Computed values

| Crystal | Space group | Case | Theory | Result |
|---|---|---|---|---|
| Sr2Nb2O5 | P-1 | - | r2SCAN | ρ$_{calc}$ 5.50 g cm⁻³; energy above the lowest-energy combination of other phases 87 meV per atom; cohesive energy per atom 6.24 eV/atom |
| Rb₄KBaMg₈Ga₈(NO)F₄₈·2H₂O | P1 | (010) surface plane | r2SCAN | surface formation energy 0.60 J/m2 |
| KSn$_4$S$_8$ (potassium tin sulfide) | C2/m | - | r2SCAN+rVV10 | ρ$_{calc}$ 3.97 g cm⁻³; energy above the lowest-energy combination of other phases 152 meV per atom; cohesive energy per atom 3.54 eV/atom |
| MnAlB (manganese aluminum boride) | Cmcm | - | r2SCAN | magnetic moment 0.00 μ_B/atom |